First-principles data

compound & symmetry & case & method & remark & E$_{surf}$ [J/m^2] & measured \\
\hline
Fe$_{2}$Ir$_{5}$Ni$_{2}$(001) surface & C2/m, no. 12 & 11.1 Å thick layer & PET-OMat-S (machine-learned potential) & not the ground state & 2.51 & - \\
Hf4C2AsSe & P-6m2 & (11-20) surface, 8.5 Å film & PET-OMAD-S (machine-learned potential) & - & 2.27 & - \\
CrKLiO$_{4}$(100) surface & I-4, no. 82 & 13.8 Å thick layer & r2SCAN+rVV10 & - & 0.30 & - \\
Ag$_{4}$CoSc$_{5}$(110) surface & P4/mmm, no. 123 & 4.6 Å thick layer & r2SCAN & - & 1.26 & - \\
La2Pd6Sn & P-3m1 & (10-11) surface, 11.6 Å film & r2SCAN & - & 1.16 & - \\
CoGe$_{2}$Ir(110) surface & Fm-3m, no. 225 & 8.5 Å thick layer & PET-OMat-S (machine-learned potential) & - & 0.54 & - \\
V & Fd-3m & (001) surface, 6.3 Å film & PET-OMat-S (machine-learned potential) & - & 2.60 & V (bcc, Im-3m): mean surface energy = 2.5 J/m² \\
Ag$_{8}$Cu(100) surface & P-1, no. 2 & 9.4 Å thick layer & EAM (force field) & - & 1.07 & - \\
Ni$_{2}$Si$_{2}$Zr(100) surface & P4/nmm, no. 129 & 5.7 Å thick layer & r2SCAN & - & 2.09 & - \\
As$_{2}$GaIn$_{4}$Sb$_{3}$(010) surface & Imm2, no. 44 & 8.9 Å thick layer & r2SCAN & - & 0.48 & - \\
CrMo$_{4}$W$_{4}$(001) surface & Fmmm, no. 69 & 13.2 Å thick layer & HSE12s & doubtful: it includes the strain energy of another functional's geometry & 3.47 & - \\
Pd$_{3}$Pt(11-20) surface & P-6m2, no. 187 & 5.5 Å thick layer & SevenNet-0 (machine-learned potential) & - & 1.53 & - \\
Au$_{3}$GaMg$_{4}$(110) surface & P4/mmm, no. 123 & 4.6 Å thick layer & r2SCAN+SOC & doubtful: it includes the strain energy of another functional's geometry & 0.85 & - \\
MgO$_{3}$Zn$_{2}$(11-20) surface & P-3m1, no. 164 & 9.0 Å thick layer & r2SCAN+D3(BJ) & - & 2.24 & - \\
Ba$_{2}$LaRh(100) surface & P4/nmm, no. 129 & 6.1 Å thick layer & PBEsol & - & 0.63 & - \\
Al$_{2}$Hf$_{3}$Nb(11-20) surface & P-3m1, no. 164 & 9.5 Å thick layer & r2SCAN & - & 1.98 & - \\